Simulation summary

HSE06 predicts that ruthenium replacing iron (site 2 of 2) in FeLiO3 in P1 (1 of 6 replaced) (remark: not the ground state) has a theoretical E_LUMO − E_HOMO of 1.340 eV, a total magnetization of the cell of 16 μ_B and a largest local spin magnetic moment μ_spin of 2.676 μ_B. PBEsol predicts that In3AgLa2 in P3m1 has a formation energy from the elements of -0.5 eV atom⁻¹. BEEF-vdW gives a (11-20) slab of ZrHfCN in P3m1 (8.0 Å thick layer) (remark: doubtful: it includes the strain energy of another functional's geometry) a surface energy per unit area of 2.9 J m⁻². HISS gives a (11-20) slab of A-type Gd2O3 (5.6 Å thick layer) a largest local spin magnetic moment μ_spin of 6.926 μ_B. In the lab, Rb2Te (phase not stated) shows an ionisation energy of 3.7 eV (photoemission threshold). BEEF-vdW predicts that the (010) surface of alpha-Rb2Te in Pnma (11.0 Å film) has an ionization potential of 3.5 eV. LDA predicts that a (010) slab of BiInS2 in C2/m (3.7 Å thick layer) has an ionization potential of 5.4 eV. PET-OMat-S (machine-learned potential) predicts that CrIrAl2 in Fm-3m (remark: without LO-TO splitting) has a highest phonon wavenumber at q = 0 (without LO–TO splitting) of 316 cm⁻¹. PBEsol gives Mo2WNb3 in Cmmm a volume of 16 Å^3/atom. rVV10 predicts that an ultrathin sheet of Zr3Hf2Se7Te3 in Cm (layer number N = 1) has an E_vac − EF of 5.1 eV. HSE06 predicts that InAuLa in Pnma has a density of states within about 0.4 eV of the Fermi energy of 0.568 states/eV per atom. mBJ gives vanadium replacing zinc in rock-salt ZnO (12.5% V doping) a total magnetization of the cell of 3 μ_B and a largest local spin magnetic moment μ_spin of 2.700 μ_B. LDA predicts that a (100) slab of In2BaTe4 in I422 (16.9 Å thick layer) (remark: doubtful: it includes the strain energy of another functional's geometry) has a surface energy per unit area of 0.3 J m⁻².